* Ra4CuAsS3 (space group P63/mmc): DFT (r2SCAN) magnetic moment 0.00 μB/atom
* Rb2Co3Ni6In6Sn5 (space group R-3m): r2SCAN+rVV10 magnetic moment 0.00 μB/atom